| crystal | symmetry | case | method | result |
|---|---|---|---|---|
| HfFeRhIn | F-43m | lattice parameters set to HfFeRhAl values | GGA-PBEsol | C44 143.7 GPa; maximum spin magnetic moment on a single atom 0.000 μ_B; ν_VRH 0.308; longitudinal wave velocity of the polycrystalline aggregate 5.818 km/s; polycrystalline shear wave velocity 3.066 km/s; elastic-constant Debye temperature T_D 422.6 K |
| Cd₃HfRh₈ | P3m1 | - | MACE-MPA-0 (machine-learned potential) | C44 20.63 GPa; ν_VRH 0.390; longitudinal wave velocity of the polycrystalline aggregate 4.215 km/s; polycrystalline shear wave velocity 1.792 km/s; elastic-constant Debye temperature T_D 237.7 K |
| Mn₂Sb₃ | R-3c | - | PET-OMat-S (machine-learned potential) | C44 58.11 GPa; ν_VRH 0.276; longitudinal wave velocity of the polycrystalline aggregate 3.393 km/s; polycrystalline shear wave velocity 1.886 km/s; elastic-constant Debye temperature T_D 226.7 K |
| YLuBi | P4/nmm | - | PET-OMAD-S (machine-learned potential) | C44 22.94 GPa; ν_VRH 0.303 |